Within r2SCAN meta-GGA, a (10-12)-oriented surface of hexagonal HgScHf2N2 (P6_3/mmc) is found to have a surface energy of 1.76 J/m2.